Simulation summary

Within r2SCAN, a (112̄0)-oriented surface of intermetallic InAuCuBi (P3m1) (8.7 Å thick film) is found to have a mean distance to the nearest neighbour of 2.676 Å, a distance between the film's outermost nuclei of 6.842 Å and a shortest distance between two atoms of 2.598 Å.
The (010) surface of CaYCuTe3 (P21/m) (6.3 Å film) was studied in HSE06, where its mean distance to the nearest neighbour equals 2.764 Å, its distance between the film's outermost nuclei equals 5.586 Å and its shortest distance between two atoms equals 2.519 Å.
The (10-10) surface of PtTe (P63/mmc) (11.0 Å film) was studied in r2SCAN, where its mean distance to the nearest neighbour equals 2.775 Å, its distance between the film's outermost nuclei equals 9.617 Å and its shortest distance between two atoms equals 2.757 Å.
Within r2SCAN, a (0 1 0)-oriented surface of intermetallic Ti₃Mo₅ (C2/m) (6.7 Å thick film) is found to have a mean distance to the nearest neighbour of 2.655 Å, a distance between the film's outermost nuclei of 4.610 Å and a shortest distance between two atoms of 2.635 Å.
Within HSE06, the (11-20) surface of RbCoBiCl6 (P312) (13.4 Å film) is found to have a mean distance to the nearest neighbour of 2.515 Å, a distance between the film's outermost nuclei of 12.92 Å and a shortest distance between two atoms of 2.208 Å.
Within r2SCAN, a (1 0 0)-oriented surface of intermetallic Ag₂Cu₇ (C2/m) (15.6 Å thick film) is found to have a mean distance to the nearest neighbour of 2.519 Å, a distance between the film's outermost nuclei of 13.75 Å and a shortest distance between two atoms of 2.445 Å.
Within HSE06, a (1 1 0)-oriented surface of ordered Ba₀.₅Ca₁.₅Ge (Pmc2₁) (8.6 Å thick film) is found to have a mean distance to the nearest neighbour of 3.053 Å, a distance between the film's outermost nuclei of 7.909 Å and a shortest distance between two atoms of 2.964 Å.
A (1 0 0)-oriented surface of intermetallic AgInBi (Immm) (4.2 Å thick film) was studied in r2SCAN, where its mean distance to the nearest neighbour equals 2.867 Å, its distance between the film's outermost nuclei equals 4.644 Å and its shortest distance between two atoms equals 2.789 Å.